| formula | space group | system | theory | result |
|---|---|---|---|---|
| Y2VIr3 intermetallic | R-3m, #166 | neutral Ir on the vanadium site (Ir_V), simulation box of 24 atoms | r2SCAN+SOC | average DOS within approximately ±0.4 eV of the Fermi level 0.628 states/eV per atom |
| arsenopyrite-type IrN2 | - | Y incorporated on the Ir sublattice (Y_Ir), 1/12 substitution | r²SCAN | lattice parameter along the a axis 4.877 Å; cell length b 4.947 Å; c-axis lattice parameter 4.905 Å; ⟨d_NN⟩ (dopant site, 6-fold coordination) 2.280 Å; volume change per atom 3.028 % |